| Compound | System | Functional | Remark | Result |
|---|---|---|---|---|
| defect complex of an oxygen vacancy and an added fluorine atom near the a-Al$_{2}$O$_{3}$/a-SiO$_{2}$ heterointerface | 0.5 Å into the a-SiO$_{2}$ from interface 1 | DFT-HSE06 | one site in one model; a lower state of another sort isn't counted; includes a wider rearrangement of the stack; not checked against measurements | F binding energy with E$_{F}$ at the valence band edge of a-Al$_{2}$O$_{3}$ (free-atom reference, positive = bound) 4.53 eV |
| N_O with added F near the a-Al$_{2}$O$_{3}$/a-InGaZnO$_{4}$ interface | 6.5 Å into the a-InGaZnO$_{4}$ from interface 1 | DFT-HSE06 | one site in one model; includes a wider rearrangement of the stack; a lower state of another sort isn't counted; an unsure charge correction; its depth differs with its charge; not checked against measurements | binding energy of F relative to a free F atom (positive if bound), charge state +5 before and after binding 3.02 eV |
| O vacancy with added F near the Al$_{2}$O$_{3}$/Al$_{0.25}$Ga$_{0.75}$N(0001) interface | a-Al$_{2}$O$_{3}$/Al$_{0.25}$Ga$_{0.75}$N(000$\bar{1}$) N-face, interface 2, 1.1 Å into the a-Al$_{2}$O$_{3}$ | DFT-HSE06 | one site in one model; the defect moves or rebonds away from this site; not checked against measurements | binding energy of F relative to a free F atom (positive if bound), charge state +1 before and after binding 7.07 eV; F binding energy relative to the gas-phase atom (positive when bound, E$_{F}$ midway between the VBM and CBM of Al$_{0.25}$Ga$_{0.75}$N) 6.73 eV; E$_{b}$ vs. free F atom (E$_{F}$ = E$_{c}$ of Al$_{0.25}$Ga$_{0.75}$N, > 0 if bound) 4.88 eV |
| N_O with added F near the a-HfO$_{2}$/a-In$_{2}$O$_{3}$ interface | 0.6 Å into the a-In$_{2}$O$_{3}$ from interface 1 | DFT-HSE06 | one site in one model; includes a wider rearrangement of the stack; an unsure charge correction; the defect moves or rebonds away from this site; its depth differs with its charge; not checked against measurements | F binding energy with E$_{F}$ at the valence band edge of a-In$_{2}$O$_{3}$ (free-atom reference, positive = bound) 2.08 eV; E$_{b}$(F) at E$_{F}$ = midgap of a-In$_{2}$O$_{3}$ (vs. free F atom, E$_{b}$ > 0 means bound) 3.10 eV; binding energy of F relative to a free F atom (positive if bound), Fermi level at the CBM of amorphous In$_{2}$O$_{3}$ 4.11 eV |
| an O vacancy with added F near the interface of amorphous Al2O3 on monolayer MoS2 | 1.5 Å into the amorphous Al2O3 from interface 1 | r2SCAN+rVV10 | one site in one model; includes a wider rearrangement of the stack; a lower structure may be missing; not checked against measurements | E$_{b}$ relative to an isolated F atom (positive if bound), E$_{F}$ at the valence-band maximum of monolayer MoS$_{2}$ 4.51 eV; binding energy relative to a free F atom, positive if bound, Fermi level at the gap center of 1L MoS$_{2}$ 5.37 eV; E$_{bind}$ (free F atom reference, >0 = bound), E$_{F}$ = E$_{CBM}$ of single-layer MoS$_{2}$ 6.24 eV |
| F-decorated V_O near the interface between the (100) face of orthorhombic Hf$_{0.5}$Zr$_{0.5}$O$_{2}$ and amorphous Al$_{2}$O$_{3}$ | 0.0 Å into the a-Al$_{2}$O$_{3}$ from interface 1 | HISS | one site in one model; not checked against measurements | binding energy of F relative to a free F atom (positive if bound), charge state +1 before and after binding 6.82 eV; binding energy of F relative to a free F atom (positive if bound), charge state 0 before and after binding 6.01 eV; binding energy of F relative to a free F atom (positive if bound), charge state -1 before and after binding 6.04 eV; binding energy (positive if bound) relative to a free F atom (Fermi level at the CBM of orthorhombic Hf0.5Zr0.5O2) 6.04 eV |
| a Ge dangling bond (backed by three Ge) with added F near the interface of GeO2 on Ge(001) | 0.8 Å into the Ge from interface 1 | DFT-HSE06 | one site in one model; the site was built around H, so may be tight; a lower structure may be missing; not checked against measurements | binding energy of F relative to a free F atom (positive if bound), charge state 0 before and after binding 4.29 eV; E$_{b}$ vs. free F atom (E$_{F}$ = E$_{V}$ of Ge, positive if bound) 4.29 eV; BE relative to gas-phase atomic F (E$_{F}$ = (E$_{C}$ + E$_{V}$)/2 of Ge, positive = favorable binding) 4.01 eV; binding energy E$_{b}$ with respect to a free F atom (E$_{F}$ at the Ge CBM, E$_{b}$ > 0 if bound) 3.68 eV |
| defect complex of an oxygen vacancy and an added fluorine atom near the a-La$_{2}$O$_{3}$/a-SiO$_{2}$ heterointerface | 3.1 Å into the a-La$_{2}$O$_{3}$ from interface 1 | DFT-r2SCAN | one site in one model; a lower structure may be missing; not checked against measurements | F binding energy with E$_{F}$ at the valence band edge of a-La$_{2}$O$_{3}$ (free-atom reference, positive = bound) 4.15 eV; E$_{b}$(F) at E$_{F}$ = midgap of a-La$_{2}$O$_{3}$ (vs. free F atom, E$_{b}$ > 0 means bound) 6.01 eV |